HISS predicts that 1T-Gd₂CCl₂ has a net magnetization of 2.80 μB/atom.